Computed values

Crystal	Symmetry	System	Theory	Remark	Isotropic hyperfine parameter a for ²⁷Al [MHz]	²⁷Al dipolar hyperfine coupling b (A_∥ = a_iso + 2b) [MHz]
wurtzite AlN	P63mc	C on N's site next to interstitial H, charge +1, spin 1/2, about Cs symmetry, nucleus: Al with 3 N at 1.87 to 1.88 Å and 1 C at 2.00 Å, 2.0 Å from the atom with the most spin	r²SCAN on HSE06 geometries	the isotropic part lacks core polarization	-22.3	-0.46
sapphire (alumina)	-	iron at the aluminum position, charge -1, spin 2, about C1 symmetry, nucleus: Al with 6 O at 1.86 to 1.99 Å, 3.44 Å from the atom with the most spin	r²SCAN on HSE06 geometries	the isotropic part lacks core polarization	1.95	0.57
alpha-quartz SiO2	P3221	Al on Si's site next to interstitial F, charge -1, spin 1/2, about C1 symmetry, nucleus: Al with 4 O at 1.70 to 1.83 Å, part of the defect, 1.83 Å from the atom with the most spin	HSE06	the isotropic part lacks core polarization	-9.01	1.77